Calculated properties

Compound	Space group	Case	Theory	Calculated direct band gap [eV]
MgZnPbSnS4	P2/m	-1.2% uniaxial strain along [010]	SCAN0	1.635